Calculated properties

According to GGA-PBEsol, TiMo3S2Se6 in P3m1 has a density of states within about 0.4 eV of the Fermi level of 0.162 states/eV per atom. According to SCAN+rVV10, hexagonal Al1 C2 Ti1 W2 in P6_3/mmc (-1.5% biaxial strain parallel to (0001)) has a density of states within about 0.4 eV of the Fermi level of 0.395 states/eV per atom.